Q: What does EAM (force field) give for ZrAl [P4/mmm] (remark: doubtful: the cell and its end members may not have kept one structure)?
A: The enthalpy of mixing ΔH_mix with respect to pure Fm-3m zirconium and Fm-3m aluminum is 63.07 meV per atom.